Computed values

Calculations on PdCuBiO (No. 129) with WC yield a density of states N(E) averaged over approximately EF ± 0.2 eV of 0.517 states/eV per atom.
Calculations on K2In2SiGe3O12 (P1) with DFT (PBEsol) yield an average volume per atom of 13.2 Å³/atom.
With r2SCAN meta-GGA, we obtain for ZrZnSn₂ (No. 123) an average volume per atom of 21.1 Å³/atom.
With r2SCAN meta-GGA, we obtain for ordered FeAl₀.₇₅Ga₀.₂₅Ge (No. 107) a density of states N(E) averaged over approximately EF ± 0.4 eV of 0.547 states/eV per atom, a frequency of the highest optical mode at Γ in the computed cell of 371.3 cm⁻¹ and an enthalpy of mixing ΔH_mix from the P4/nmm end members FeAlGe and FeGaGe of -0.398 meV per atom.
With TM, we obtain for CoAgTe₄ (No. 10) (at 1 GPa) an average volume per atom of 23.6 Å³/atom.
Calculations on MnV3Se8 (P-3m1) with HSE06 hybrid DFT yield a net spin moment of 0.55 μB per atom.
With DFT (PBEsol), we obtain for ordered In₀.₅Ga₀.₅P (No. 65) (at 1.5 GPa) a minimum optical phonon frequency ω_min at the Γ point (imaginary modes negative) of 10.49 cm⁻¹.
Calculations on Fe₃GaAl₂ (No. 123) (-1.2% biaxial strain in the (001) plane) with PET-OMat-S (machine-learned potential) yield a minimum optical phonon frequency ω_min at the Γ point (imaginary modes negative) of 146.0 cm⁻¹.
Calculations on PtAgCu₆ (No. 123) with HSE06 hybrid DFT yield an average volume per atom of 13.1 Å³/atom.
With r²SCAN+D4, we obtain for SrCuO₆I (No. 149) (+1.5% uniaxial strain along [1-100]) a calculated band-gap energy of 1.15 eV.
With DFT-LDA, we obtain for Hf₈Rh₂AgAu (No. 139) (-2% biaxial strain in the (110) plane) a density of states N(E) averaged over approximately EF ± 0.4 eV of 0.619 states/eV per atom.
With mBEEF, we obtain for La₂Ge₂Se (No. 166) (at 2 GPa) an average volume per atom of 25.2 Å³/atom.